First-principles data

YCu2BiO2Se2 (P4mm), Zr substituting for Y, 1 in 4 / DD-PBE0 (remark: doubtful) / net spin moment of the cell 0.250 μB / largest spin moment on one atom 0.126 μB